Computed values

Compound; Symmetry; System; Method; Result
Ce2S2Cl5; Cmmm; -; SevenNet-0 (machine-learned potential); softest optical mode frequency at q = 0 (negative if unstable) 42.94 1/cm
MgLa2PbO6; R-3; -; MACE-MPA-0 (machine-learned potential); softest optical mode frequency at q = 0 (negative if unstable) 38.21 1/cm
BiGa3N4; Pmm2; -; PBEsol; softest optical mode frequency at q = 0 (negative if unstable) 68.16 1/cm
Sc4Bi3Se; Cmmm; -; PET-OMAD-S (machine-learned potential); softest optical mode frequency at q = 0 (negative if unstable) 34.09 1/cm
PdSn5Sb4; I4/mmm; -; PET-OMat-S (machine-learned potential); softest optical mode frequency at q = 0 (negative if unstable) -29.32 1/cm
AgSbO; Pnma; -; PBEsol; softest optical mode frequency at q = 0 (negative if unstable) -33.66 1/cm
Ge7Si; P-4m2; uniaxial strain ∥ [100]: +2%; PBEsol; softest optical mode frequency at q = 0 (negative if unstable) 67.04 1/cm
Au2GeO3; Cc; -; SevenNet-l3i5 (machine-learned potential); softest optical mode frequency at q = 0 (negative if unstable) 25.41 1/cm
InGa3P3Sb; P3m1; -; PBEsol; softest optical mode frequency at q = 0 (negative if unstable) 41.39 1/cm
C5H7N11O6; P-1; -; r2SCAN+D3(BJ); softest optical mode frequency at q = 0 (negative if unstable) 36.31 1/cm
CdZnSiO4; P2/m; -; MACE-MPA-0 (machine-learned potential); softest optical mode frequency at q = 0 (negative if unstable) 71.84 1/cm
cubic TiAl3; -; uniaxial strain ∥ [110]: -2%; EAM (force field); softest optical mode frequency at q = 0 (negative if unstable) 225.3 1/cm
Cu7Au; P-6m2; -; SevenNet-l3i5 (machine-learned potential); softest optical mode frequency at q = 0 (negative if unstable) 69.48 1/cm
K2I3BrF2; I4mm; -; PET-MAD-S 1.6 (machine-learned potential); softest optical mode frequency at q = 0 (negative if unstable) 41.41 1/cm
W2CoAg4Cu; P4/mmm; -; SevenNet-0 (machine-learned potential); softest optical mode frequency at q = 0 (negative if unstable) -71.56 1/cm
lithiotantite (LiTa3O8); -; -; r2SCAN; "softest optical mode frequency at q = 0 (negative if unstable) 48.78 1/cm; average ε_∞ 4.692; n_∞ (orientational average) 2.166"